## orthorhombic BeGeN₂ (space group Pna2₁, #33), (100) surface, 12.9 Å thick film
WC results
remark: doubtful: it includes the strain energy of another functional's geometry
specific surface energy: 2.43 J/m2

## rhombohedral Cd₄HgS₂Se₃ (space group R3m, #160), (112̄0) surface, 6.4 Å thick film
PET-MAD-S 1.6+D3(BJ) (machine-learned potential) results
specific surface energy: 0.51 J/m2

## Nb2Ru (space group I4/mmm), (001) surface, 14.4 Å film
optB88-vdW results
remark: doubtful: it includes the strain energy of another functional's geometry
specific surface energy: 3.16 J/m2

## Ni3In (space group P63/mmc), (10-10) surface, 9.1 Å film
DFT (r2SCAN) results
remark: doubtful: it includes the strain energy of another functional's geometry
specific surface energy: 1.38 J/m2

## tetragonal Mg₃Si₂ (space group P4₃2₁2, #96), (100) surface, 10.4 Å thick film
DFT (r2SCAN) results
specific surface energy: 0.72 J/m2

## hexagonal HfNi₃Ge₂ (space group P6₃/mmc, #194), (101̄0) surface, 3.5 Å thick film
SevenNet-0 (machine-learned potential) results
specific surface energy: 1.51 J/m2

## BeZnTe2 (space group I-42d), (110) surface, 4.1 Å film
TM results
remark: doubtful: it includes the strain energy of another functional's geometry
specific surface energy: 0.38 J/m2

## trigonal Fe₂Co₂PtNi (space group P3̄m1, #164), (101̄0) surface, 10.5 Å thick film
BEEF-vdW results
remark: doubtful: it includes the strain energy of another functional's geometry
specific surface energy: 2.09 J/m2

## orthorhombic CaScNi₂Al₄ (space group Amm2, #38), (010) surface, 4.0 Å thick film
HISS results
remark: doubtful: it includes the strain energy of another functional's geometry
specific surface energy: 1.56 J/m2

## Fe9Ge (space group C2/m), (010) surface, 7.9 Å film
HSE12s results
remark: doubtful: it includes the strain energy of another functional's geometry
specific surface energy: 1.53 J/m2

## monoclinic MnAsSe (space group P2₁/c, #14), (001) surface, 5.3 Å thick film
PET-OMat-S (machine-learned potential) results
specific surface energy: 0.42 J/m2

## monoclinic Ir₂In₅ (space group C2/c, #15), (001) surface, 7.6 Å thick film
DFT (LDA) results
remark: doubtful: it includes the strain energy of another functional's geometry
specific surface energy: 1.12 J/m2